| Crystal | Symmetry | Method | Remark | top zone-centre optical mode [cm^-1] |
|---|---|---|---|---|
| TiPdZn₂ | Pmmn | MACE-MPA-0 (machine-learned potential) | without LO-TO splitting | 239 |